We ran rev-vdW-DF2 on the dissociation step *Ti(HBr)(NH)Br₂ → *Ti(NH)Br₂ + *HBr on the (100) facet of TiN terminated by both N and Ti (remark: freeing the products takes more than this barrier; a reactant or product has no intact minimum) and found that its r(Ti···Br) of the scissile bond in the transition structure is 3.83 angstrom, its absolute value of the transition-state imaginary frequency, frozen slab is 26 cm⁻¹, its q_Bader(ads) at the TS is -0.54 e and its E_ZPE(TS) − E_ZPE(IS) is 0.01 eV. We ran rev-vdW-DF2 on the reaction TiBr4* + SiCl3* → TiBr3* + SiBrCl3* on Si-terminated TiSi(210) (axes b < c < a) (remark: close to its periodic image, so may depend on the cell's size; a lower path, on which other bonds change too, may exist; the barrier may be too low, as DFT didn't follow the whole path) and found that its r(Ti···Br) of the scissile bond in the transition structure is 3.17 angstrom, its Br-Si bond length in the transition state (forming bond) is 3.02 angstrom, its absolute value of the transition-state imaginary frequency, frozen slab is 71 cm⁻¹, its q_Bader(ads) at the TS is -1.36 e and its E_ZPE(TS) − E_ZPE(IS) is 0.01 eV.